First-principles data

HSE06 hybrid DFT run on ordered Mg₀.₅Zn₀.₅Ag (space group Fm3̄m), lithium on the magnesium site (LiMg), 1 in 8 finished: DOS within ~0.4 eV of E_F = 0.252 states/eV per atom
SG4 run on HfGeN₂O (space group Cc) finished: average high-frequency dielectric constant = 4.124, orientationally averaged refractive index in the long-wavelength limit = 2.031
DFT-LDA run on SbTe (space group P-3m1), Ga substituting for Sb (site 2 of 3), 5.56% Ga finished: computed energy separation between the highest filled and lowest empty states = 0.000 eV
r2SCAN meta-GGA run on anti-rutile dititanium nitride finished: unit-cell edge length a = 4.943 Å, c-axis length = 3.028 Å, D_calc = 4.927 g/cm³, average nearest-neighbor distance ⟨d_NN⟩ = 2.075 Å, minimum atomic pair distance r_min = 2.075 Å [experimental value: a = 4.943, c = 3.036 Å (anti-rutile type, 298 K), density 4.913 g/cm³ (X-ray density)]
r²SCAN+SOC run on TaV₂Ru(110) slab (space group F4̄3m), 4.3 Å film (remark: doubtful: it includes the strain energy of another functional's geometry) finished: surface energy γ = 2.74 J/m²
DFT-LDA run on Sc₅BiTe₄ (space group Immm) finished: DOS within ~0.4 eV of E_F = 0.754 states/eV per atom
r²SCAN+D4 run on Cu2O (space group Cmcm) finished: enthalpy of formation = -0.39 eV atom⁻¹ [experimental value: Cu2O (Pn-3m): formation enthalpy -41 kcal/mol]
DFT (PBEsol) run on Ti₂W₃C₂N₃ (space group P3m1), fluorine on the carbon site (FC) (next to 6 W), 1 in 8 finished: DOS within ~0.4 eV of E_F = 0.478 states/eV per atom, net spin magnetisation per cell = 0.001 μB, maximum local spin moment = 0.000 μB
r2SCAN meta-GGA run on α-Ta2C (space group P-3m1) finished: K_0 = 273 GPa
DD-RSH-CAM run on actinium oxychloride (space group P4/nmm) finished: computed widest band gap in the vicinity of the Fermi level = 7.012 eV, computed energy separation between the highest filled and lowest empty states = 7.012 eV
HSE06+D3(BJ) run on AlPS₂Se₂ (space group P222), neutral sulfur vacancy (VS), 24-atom cell, from the pure elements (remark: doubtful: it includes the strain energy of another functional's geometry) finished: formation energy E_f = 2.32 eV
HSE06 hybrid DFT run on Zr2In9 (space group P-3), neutral Zr vacancy, 33-atom cell finished: DOS within ~0.4 eV of E_F = 0.339 states/eV per atom
MS-PBEl run on Ca3PdGa3Ge2 (space group P-62m), (10-10) surface, 17.9 Å film finished: computed VBM–CBM gap = 0.00 eV
MVS run on KPbBi(101̄0) slab (space group P6₃mc), 4.0 Å film finished: E_vac − E_CBM = 3.74 eV
PET-OMat-S (machine-learned potential) run on Cd4Au4InSn3 (space group P-43m) finished: K_0 = 63 GPa
DFT (PBEsol) run on Ti₂AlN (space group P6₃/mmc), lead on the titanium site (PbTi), 25% Pb (remark: doubtful: the average over energy may be far from the value at the Fermi level itself, and can even change the other way) finished: DOS within ~0.4 eV of E_F = 0.462 states/eV per atom
DFT (PBEsol) run on RuRhCoAl₃ (space group P3m1), cadmium on the aluminum site (CdAl) (next to 6 Al, 3 Co, 2 Rh and 3 Ru), 1 in 18 finished: DOS within ~0.4 eV of E_F = 0.388 states/eV per atom
r2SCAN meta-GGA run on LaY₃Ag₂ (space group P4/mmm) finished: DOS within ~0.2 eV of E_F = 1.043 states/eV per atom
LDA (VWN) run on TaNbN2 (space group P-3m1) finished: DOS within ~0.4 eV of E_F = 0.288 states/eV per atom
r2SCAN meta-GGA run on Sc6As2S (space group C2/m), (110) surface, 7.0 Å film finished: surface energy γ = 1.48 J/m²
PET-OMat-S (machine-learned potential) run on Pd₃NiGa₄ (space group R3) finished: K_0 = 132 GPa
DFT (PBEsol) run on MoCo₈(100) slab (space group I4/mmm), 14.9 Å film finished: magnetic moment per atom = 1.11 μB/atom
DFT (PBEsol) run on Fe₄CoAl (space group P4/mmm), neutral aluminum on the iron site (AlFe) (14-fold site), 24-atom cell, from the pure elements finished: formation energy E_f = -0.11 eV
BEEF-vdW run on CaCoOS (space group Cmc21), neutral Co interstitial, 32-atom cell (remark: doubtful: the moment doesn't fit the electron count, so bands are partly filled on this k-mesh) finished: net spin magnetisation per cell = 2.649 μB, maximum local spin moment = 2.152 μB
DFT-LDA run on ordered Sr₀.₅Ca₀.₅Si₀.₂₅Ge₀.₇₅N (space group Pm) finished: computed VBM–CBM gap = 0.00 eV
HSE12s run on ordered Mg₀.₂Cd₀.₄Hg₀.₄Te(100) slab (space group Imm2), 9.2 Å film finished: computed VBM–CBM gap = 1.87 eV
TM run on V₂MnPd₆(100) slab (space group C2/m), 8.1 Å film finished: DOS within ~0.2 eV of E_F = 0.874 states/eV per atom, near-E_F spin polarization = 22.55 %, maximum local spin moment = 3.817 μB
DD-RSH-CAM run on ordered KTa₀.₇₅Nb₀.₂₅O₃ (space group Im3̄m) finished: computed widest band gap in the vicinity of the Fermi level = 4.305 eV, computed energy separation between the highest filled and lowest empty states = 4.305 eV
optB88-vdW run on ordered Nb₂In₀.₅Ga₀.₅B (space group P6̄m2), cadmium on the indium site (CdIn), 1 in 4 (remark: doubtful: it includes the strain energy of another functional's geometry) finished: substitutional energy = 0.60 eV
r2SCAN meta-GGA run on Ti₅WGe₂Si₂(010) slab (space group Cmmm), 8.7 Å film finished: average nearest-neighbor distance ⟨d_NN⟩ = 2.604 Å, geometric slab thickness excluding atomic radii = 6.905 Å, minimum atomic pair distance r_min = 2.562 Å
r2SCAN meta-GGA run on NiAgCu₂(100) slab (space group I4/mmm), 9.3 Å film finished: surface energy γ = 1.61 J/m²
optB86b-vdW run on Ba₂PtSi (space group Amm2) finished: DOS within ~0.2 eV of E_F = 0.565 states/eV per atom